Computed values

At the r2SCAN level, trigonal tantalum titanium oxide TaTi2O6(11-20) (space group P-31m) (t_film = 5.0 Å) shows an ionisation energy of 4.60 eV. According to HSE06, hexagonal francium yttrium oxide FrYO2(11-20) (space group P63/mmc) (t_film = 5.3 Å) has an ionisation energy of 3.39 eV. At the LDA level, the (11-20) surface of CaHSBr (space group P63mc) (10.8 Å film) shows an ionisation energy of 6.30 eV. According to PBEsol, a two-dimensional crystal of Hf4 Se8 Te2 Zr1 has an ionisation energy of 5.12 eV. At the PBEsol level, rhombohedral holmium oxide fluoride(0001) (t_film = 18.8 Å) shows an ionisation energy of 5.29 eV. At the HSE06 level, the (11-20) surface of Sn2Si7C (space group R3m) (3.8 Å film) shows an ionisation energy of 4.85 eV. According to PBEsol, trigonal sodium iridium sulfide NaIrS2(10-10) (space group P-3m1) (t_film = 6.3 Å) has an ionisation energy of 4.86 eV. According to r2SCAN, orthorhombic B2 C2 Mg1(001) (space group Pnnm) (t_film = 8.3 Å) has an ionisation energy of 5.23 eV. At the SCAN+rVV10 level, the (100) surface of RhAsP (space group P21/c) (10.9 Å film) shows an ionisation energy of 5.33 eV. At the SG4 level, monoclinic As1 B3 N1 P1(010) (space group Cm) (t_film = 4.4 Å) shows an ionisation energy of 5.22 eV. At the PBEsol level, monoclinic gallium aluminum arsenide Ga2Al3As5(010) (space group Cm) (t_film = 8.0 Å) shows an ionisation energy of 5.23 eV. At the optPBE-vdW level, monoclinic magnesium zinc telluride MgZn2Te3(010) (space group Cc) (t_film = 6.6 Å) shows an ionisation energy of 5.44 eV. According to r2SCAN, the (100) surface of CsAgCdTe2 (space group I-4m2) (9.1 Å film) has an ionisation energy of 4.43 eV. According to PBEsol, trigonal Al4 As1 N2 P1(11-20) (space group P3m1) (t_film = 3.5 Å) has an ionisation energy of 5.70 eV. According to LDA, a neutral Te antisite on the S site (TeS) in a sheet of Ga3 In3 S1 Te5 (60-atom supercell) (remark: doubtful) has an ionisation energy of 5.32 eV. At the TM level, the (11-20) surface of CsAuF6 (space group R-3m) (16.1 Å film) shows an ionisation energy of 8.73 eV.